Computed values

CsHTe (space group P2_1/m) / r2SCAN / mean atomic volume: 39.8 Å³ per atom